Calculated properties

1. 4H-SiC in P63mc, Cl on the C site, 4H polytype, charge +2, spin 1/2, on the hexagonal site of C, about Cs symmetry, nucleus: Cl with 4 Si at 2.26 to 2.50 Å, part of the defect, 2.5 Å from the atom with the most spin: HSE06 (remark: the isotropic part lacks core polarization; in a test radical the isotropic part was over 25% off the all-electron value) chlorine-35 hyperfine interaction principal value closest to zero 64.8 MHz, principal component of A(³⁵Cl) with the second-largest magnitude 65.4 MHz, largest-magnitude principal value of the ³⁵Cl hyperfine tensor 70.4 MHz